a free-standing (111) film of 6 cation layers cut from polar orthorhombic (Pca21) ZrO2, polar axis c, 1×2 cell, with 2 × (OH⁻ added on the positive face and H⁺ added on the negative face), doped with 2 Al for Zr and 1 O vacancy per 92 Å² cell, dopants in the middle layers by one-shot HSE06 on r2SCAN+rVV10 orbitals and geometries (remark: not checked against measurements; sensitive to the arrangement of H; the k-mesh can miss a band edge) → ionization energy at the positive polar face 7.22 eV, ionization energy of the negative polar surface 6.82 eV, electron affinity χ of the positively poled surface 1.98 eV, electron affinity E_vac − EC on the side with negative bound polarization charge 1.58 eV, calculated electronic band gap (counting any surface states) 5.24 eV
silylation channel of the gas-phase VCl₄ + SiH₄ reaction leading to V(SiH₃)Cl₃ + HCl by transition-state theory with Eckart tunneling on ωB97M-V//ωB97X-D3(BJ) (remark: not checked against measurements) → log10 of the reaction efficiency k/k_coll at 100 °C in the high-pressure limit -25.2, log10 of the reaction efficiency k/k_coll at 200 °C in the high-pressure limit -20.5, log10 of the reaction efficiency k/k_coll at 300 °C in the high-pressure limit -17.4, log10 of the reaction efficiency k/k_coll at 400 °C in the high-pressure limit -15.2
single Sb atom on pristine α-Al₂O₃(0001) by DFT (PBEsol) (remark: not checked against measurements) → Eb of the adatom relative to the free atom (negative = bound) -1.167 eV
t-Hf₀.₅Zr₀.₅O₂ (101) slab in vacuum (P42/nmc, 6 cation layers), indexed on a 3.6 × 3.6 × 5.2 Å cell, Hf and Zr in alternate planes, bare, doped with 1 Y for Hf and 1 interstitial H per 45 Å² cell, dopants in the second cation layer by LDA on r2SCAN+rVV10 geometries (remark: the same calculation in r2SCAN+rVV10 missed its lab check; the doped film is only metastable; the doped film is only metastable with the dopants in the middle) → segregation energy ΔE_seg (zero for Y at the film centre, negative = more stable) -0.515 eV per Y
zinc blende Al0.67Sc0.33N with Zn on 8.33% of the cation sites and Si on 8.33% of the cation sites, stress-free, one quasi-random Al24Sc16Si4Zn4N48 cell by DFT (r2SCAN) (remark: the same calculation in HSE06 missed its lab check) → calculated electronic band gap (counting any defect levels) 2.42 eV
individual Pt atom on the (100) surface of Ir by DFT (PBEsol) (remark: the same calculation in r2SCAN+rVV10 missed its lab check on metal adatoms) → Eb of the adatom relative to the free atom (negative = bound) -6.412 eV
amorphous indium-zinc oxide (1:2 In:Zn), O atom (bonded to 1 In and 3 Zn; 3.66 Å from the defect) at an O vacancy holding one H (charge -1; as H on metal; the missing O was bonded to 3 Zn; nearest metals Zn at 1.7 Å, Zn at 1.7 Å, Zn at 2.8 Å, Zn at 3.1 Å and In at 3.1 Å) by LAK on r2SCAN geometries (remark: such values missed their lab check; a learned potential made the glass; it may ionize in a larger cell; metals trap two of the electrons, and in HSE06 such forms are almost never as stable as charge +1; includes a lasting rearrangement of the glass) → ¹⁷O quadrupolar coupling constant C_Q 2.49 MHz
N_O defect near the interface between amorphous HfO₂ and the amorphous InGa₃Zn₂O₈ beneath it, site in the amorphous HfO₂ film, 1.9 Å off interface 1, bonds to 3 hafnium and 1 zinc by hybrid DFT (HSE06) (remark: one site in one model; a metastable level; includes a wider rearrangement of the stack; this method missed its lab check) → (+2/+1) charge transition level above the a-InGa₃Zn₂O₈ VBM 2.17 eV, conduction band minimum of amorphous InGa₃Zn₂O₈ minus the (+2/+1) charge transition level 0.69 eV, (+2/+1) charge transition level above the a-HfO₂ VBM 1.62 eV, conduction band minimum of amorphous HfO₂ minus the (+2/+1) charge transition level 3.93 eV